Simulation summary

Ca2PN3 (No. 64), gap: HSE06, wavelength: 589, thickness: 500
functional: an independent-particle absorption spectrum (r2SCAN, shifted to HSE06's gap)
calculated energy of the absorption threshold above the fundamental gap: 0.23 eV
RI at 589 nm: 2.19
birefringence (λ = 589 nm): 0.085

Hf5Al3C(10-10) surface (No. 193)
functional: r²SCAN
electron work function: 4.71 eV

Co2Al3 (No. 139)
functional: r2SCAN, from the Fermi surface
average plasma frequency: 3.71 eV

Hf3SiN (Cmcm), (131) surface
functional: r²SCAN
electron work function: 3.76 eV